First-principles data

cubic mercury indium selenide(110) surface (space group Fd-3m)
functional: r²SCAN+rVV10
specific surface energy: 0.47 J/m²

orthorhombic Cs2CdGeTe4(012) surface (space group Fddd)
functional: r²SCAN+rVV10
specific surface energy: 0.22 J/m²